Computed values

LAK on r²SCAN geometries run on Sn-substituted 4H-SiC (P63mc, 2.08% of C atoms replaced, dopant density 1.0×10²¹ cm⁻³), periodic neutral impurity centers of 3m symmetry, hexagonal site with a first shell of 4 Si, pristine r2SCAN lattice vectors, non-SOC calculation (remark: not checked against measurements; another form is close in energy, and other methods may prefer it; the valence band edge is ill-defined) finished: calculated mean energy of the in-gap impurity band above the valence band maximum = 0.69 eV, calculated lower edge of the in-gap impurity band relative to the VBM = 0.54 eV, calculated upper edge of the in-gap impurity band relative to the VBM = 0.84 eV, fractional occupation of the impurity band in the band gap = 100 %, Sn character of the in-gap impurity band = 34 %, fraction of the in-gap impurity band localized on the nearest neighbors of Sn = 20 %
LAK on r²SCAN geometries run on a-In-Ga-O (cation ratio In:Ga = 3:1), Ga atom (neighbours O at 1.82, 1.83 and 1.85 Å; H at 1.63 Å; nearest metal Ga at 3.23 Å; 1.63 Å from the defect) at an O vacancy holding one H (charge +1; as H on metal; the missing O was bonded to 3 In and 1 Ga; nearest metals Ga at 1.7 Å, In at 2.2 Å, In at 2.5 Å, Ga at 3.3 Å and In at 3.4 Å) (remark: such values missed their lab check; a learned potential made the glass) finished: ⁷¹Ga QCC (C_Q) = -7.7 MHz, quadrupolar asymmetry parameter ηQ = 0.54
harmonic transition-state theory on optB88-vdW//rev-vdW-DF2 run on surface reaction SiBr2CH3_ads → SiBrCH3_ads + Br_ads on single-crystal W(110) (remark: the same calculation in rev-vdW-DF2 missed its lab check on barriers; further bonds break past the saddle) finished: log10 of the forward rate constant in s⁻¹ at 200 °C = -5.3, log10 of the forward rate constant in s⁻¹ at 300 °C = -2.0, log10 of the forward rate constant in s⁻¹ at 400 °C = 0.4
detailed balance with unit sticking on RPBE//rev-vdW-DF2 run on CO2(ads) on HfN(100) with Hf/N termination (remark: the same calculation in rev-vdW-DF2 missed its lab check on binding energies; the program warned about an electronic state) finished: common logarithm of the desorption rate coefficient k_des in s⁻¹ at 200 °C = 5.0, common logarithm of the desorption rate coefficient k_des in s⁻¹ at 300 °C = 6.9, common logarithm of the desorption rate coefficient k_des in s⁻¹ at 400 °C = 8.2
DFT (r2SCAN) run on amorphous multicomponent oxide with In, Ga and Zn cations in a mole ratio of 2:1:2, O atom (bonded to 1 In, 1 Ga and 1 Zn; 3.68 Å from the defect) at an O vacancy (charge +2; the missing O was bonded to 2 In, 1 Ga and 1 Zn; nearest metals Zn at 2.0 Å, Ga at 2.4 Å, In at 2.4 Å, In at 2.4 Å and Zn at 3.2 Å) (remark: not checked against measurements; a learned potential made the glass; includes a lasting rearrangement of the glass; without the cell's charged background, about 0.2 eV higher per unit of positive charge; with the core hole its sign may differ) finished: initial-state oxygen 1s core-electron binding energy minus its mean value in the film without defects = -0.12 eV, change in the atom's initial-state O 1s binding energy on introducing the defect = -0.14 eV
PBE0-D3(BJ)//ωB97X-D3(BJ) run on loss of O⁻ from SnOF on gas-phase electron attachment to leave neutral SnF (remark: not checked against measurements) finished: minimum energy thermochemically required for the reaction at 0 K = 2.04 eV
r²SCAN on r²SCAN+rVV10 geometries run on bare (110) face of NiAl, C atom (bonded to 2 H and 2 C) of intact adsorbed EtCOOH, surface concentration Γ = 1.08 nm⁻² finished: ground-state partial charge on C from Bader analysis = 0.10 e
r²SCAN+SOC run on Pt5Ga3 (Cmmm), r2SCAN structure, axes c < a < b (remark: the lattice has imaginary phonons at 295 K in one or more functionals) finished: Sharvin conductance per unit area through the (001) plane = 0.543 ×10¹⁵ S/m², Sharvin conductance per unit area through the (100) plane = 0.642 ×10¹⁵ S/m², Sharvin conductance per unit area through the (010) plane = 0.303 ×10¹⁵ S/m², Sharvin conductance per unit area through the (110) plane = 0.517 ×10¹⁵ S/m², Sharvin conductance per unit area through the (101) plane = 0.555 ×10¹⁵ S/m², Sharvin conductance per unit area through the (011) plane = 0.511 ×10¹⁵ S/m²